Simulation summary

r2SCAN meta-GGA run on amorphous In-Ga-Zn-O (In:Ga:Zn = 1:4:1), interstitial H (charge -1; with two electrons trapped on metals) (remark: not checked against measurements; a learned potential made the glass; without the cell's charged background, about 0.2 eV higher per unit of positive charge; with the core hole its sign may differ; some sites may ionize in a larger cell; some sites include a lasting rearrangement of the glass; most sites are probably less stable than at charge +1) finished: mean of 8 per-site averages of the initial-state O 1s XPS binding energy shift for non-hydroxyl oxygen within 4 Å of the defect, with respect to the same atoms in its absence = -0.10 eV, defect-induced change in the average initial-state 1s binding energy of the same non-hydroxyl oxygen atoms within 4 Å of the defect (minimum across 8 sites) = -0.20 eV, initial-state O 1s binding energy shift (averaged over non-hydroxyl O within 4 Å of the defect, relative to the same atoms in the defect-free structure, maximum of 8 sites) = 0.02 eV
r2SCAN meta-GGA run on Ga-site Al with added H close to the a-SiO2/a-InGaZnO4 interface, 0.3 Å into the amorphous InGaZnO4 from interface 1 (remark: one site in one model; this method missed its lab check) finished: d(O-H), q = +1 = 1.010 angstrom, harmonic O-H stretching-mode wavenumber (q = +1) = 2825 1/cm, anharmonic ν(O-H), q = +1 = 2353 1/cm, harmonic O-D stretch wavenumber at charge state +1 = 2056 1/cm, anharmonically corrected O-D stretch wavenumber for charge state +1 = 1811 1/cm
DD-PBE0 run on F on O's site in amorphous In-Ga oxide (In:Ga = 1:1), at an O site originally bonded to In at 2.05 Å, In at 2.06 Å, In at 2.09 Å, Fermi level at the conduction band minimum, against ½F2 and ½O2 (remark: a learned potential made the glass; not checked against measurements; one site in one model) finished: charged-state formation energy (q = +1) = -0.38 eV
r2SCAN meta-GGA run on Ge substituting for Cu at the Σ5 (210)[001] symmetric tilt grain boundary in fcc Cu, one Ge atom per 0.14 nm² of boundary, pulled along its normal at 0 K with the lateral lattice held, 30-site bicrystal 3.6 Å across at its narrowest with boundaries 12 Å apart finished: mean lateral stress (at the highest normal stress, tension positive) = 8.2 GPa, shear stress on the boundary plane (at the highest normal stress) = 0.0 GPa
r2SCAN+rVV10 run on (101) face of α-cristobalite (SiO2) bearing 4.9 single silanols (≡Si–OH) per square nanometre, reaction O-AlCl2* + OH → O-AlCl(OH)* + Cl (ligand's substitution by a radical; following O-H* + AlCl3 → O-AlCl2* + HCl; the grafted Al is bonded to one O and one OH of the surface), 1.63 nm² cell (remark: not checked against measurements) finished: overall reaction energy ΔE (isolated reactants → isolated products) = -0.56 eV, reaction energy ΔE from non-interacting reactants to adsorbed products, desorption not included = -1.06 eV, desorption energy of the gaseous byproduct = 0.49 eV
TASK on r2SCAN geometries run on As-substituted 4H-SiC (P63mc, 2.08% of C atoms replaced, dopant density 1.0×10²¹ cm⁻³), periodic array of neutral dopants, site beside 4 Si (hexagonal), at the undoped r2SCAN lattice, site symmetry 3m, no spin-orbit coupling (remark: the same calculation in HSE06 missed its lab check; another form is close in energy, and other methods may prefer it) finished: optical effective mass of the undoped host in the rigid-band approximation at the same electron concentration = 0.416 mₑ, unscreened Drude plasma frequency of the pure host with equivalent rigid-band electron doping = 1.83 eV
harmonic transition-state theory on RPBE//rev-vdW-DF2 run on dissociation of adsorbed cyclo[CH(O)CHCHCHCH] into adsorbed Cp and O on Ru(10-11) finished: log10 of the rate constant of the forward reaction in s⁻¹ at 200 °C = 7.6, log10 of the rate constant of the forward reaction in s⁻¹ at 300 °C = 8.6, log10 of the rate constant of the forward reaction in s⁻¹ at 400 °C = 9.3, log10 of the reverse reaction rate per site in s⁻¹ at unit coverages and 300 °C = -3.1
HSE06 hybrid DFT run on (Mg, Hf)-codoped w-AlN with Mg on 8.33% and Hf on 8.33% of cation sites, stress-free, one quasi-random Al40Mg4Hf4N48 cell finished: open-circuit LA velocity along c, vL^D = 9.13 km s⁻¹